Crystal & Space group & Method & V/N [A^3/atom] \\
\hline
CN$_{2}$Nb$_{2}$Ti & P3m1, no. 156 & r2SCAN+rVV10 & 10.7 \\